Simulation summary

crystal, symmetry, functional, remark, result
Ba3NCl3, C2/m, r2SCAN+rVV10, -, conduction-band effective mass 2° off the bc-plane normal 0.44 m0; electron effective mass at 2° from the c axis 0.49 m0; electron effective mass me* along the b direction 0.52 m0
tetragonal Mg2NiIr3Si4 (magnesium nickel iridium silicide), P-4m2, r²SCAN, "metallic, and in good metals electrons carry most of the heat", Pugh ratio (K/G) 3.20; longitudinal elastic wave velocity (vl) 5.24 km/s; transverse sound velocity 2.46 km/s; Debye velocity 2.77 km/s; Debye temp. 334 K; minimum lattice thermal conductivity κ_min 0.92 W/(m·K)